## copper gallium oxide (space group Cmmm, No. 65), started as Cmmm (form 1)
PBE+D4 results
net spin moment: 0.0 μB per atom

## In$_5$AlAs$_6$ (space group Cm, No. 8), -2% uniaxial strain along [010]
DFT-PBEsol results
E$_{strained}$ − E$_{unstrained}$: 2.695 meV/atom
uniaxial stress σ (positive in tension): -1.539 GPa

## Hg$_2$CaSb$_2$ (space group I4/mmm, No. 139), at 8 GPa
DFT-PBE results
average DOS within approximately ±0.2 eV of the Fermi level: 0.428 states/eV per atom

## ordered BeIr$_2$Ga$_{0.5}$Al$_{0.5}$ (space group R$\bar{3}$m, No. 166)
DFT (LDA) results
average DOS within approximately ±0.2 eV of the Fermi level: 0.279 states/eV per atom

## Ca2ZrHfO6 (space group I4/m)
DFT-PBE results
ρ: 5.550 g cm⁻³
mean NN distance: 2.161 Å
unit-cell edge length a: 5.685 Å
cell parameter along the c axis: 8.254 Å
mean bond length between the Hf site and its 6 nearest neighbours: 2.081 Å

## zinc-blende Si$_{0.5}$Ge$_{0.5}$, +0.75% biaxial strain in the (001) plane
DFT-PBEsol results
remark: doubtful: the result may have an error that comes from the set-up or the analysis
m$_e$*: 0.28 m_0

## Ni$_4$CoSi$_{10}$ (space group Immm, No. 71)
DFT-r2SCAN results
average DOS within approximately ±0.4 eV of the Fermi level: 0.208 states/eV per atom

## InAl$_5$As$_6$ (space group P31m, No. 157)
DFT-r2SCAN results
m$_e$*: 0.49 m_0

## rock-salt TiN (space group Fm-3m)
DFT-PBEsol results
elastic stiffness c44: 169.2 GPa
measured: C44 170 GPa (cubic)

## Al6P2As3Sb (space group Cm), +1.6% uniaxial strain along [001], other dimensions held
GFN1-xTB (tight binding) results
lowest optical-branch frequency at the BZ center (negative for an imaginary mode): 50.24 1/cm

## ordered Sn$_{0.1}$Ge$_{0.8}$Si$_{0.1}$ (space group Cm, No. 8), +3% biaxial strain in the (001) plane, other dimensions held
DFT-PBEsol results
E$_{strained}$ − E$_{unstrained}$: 19.40 meV/atom
mean biaxial stress (tension positive): 4.109 GPa

## AlCu$_6$Ge (space group Pmm2, No. 25), +2% biaxial strain in the (100) plane
SevenNet-l3i5 (machine-learned potential) results
mean atomic volume: 13 Å³ per atom